DFT results

Task: estimate the r²SCAN result for SnCaNa2Cl6 (R3).
Answer: calculated E_g 4.1 eV

Task: estimate the HSE06 result for YAg2Zn2 (I4/mmm) (+2.4% biaxial strain in the (110) plane, other dimensions held) (remark: without LO-TO splitting).
Answer: highest Γ-point phonon frequency 201 cm-1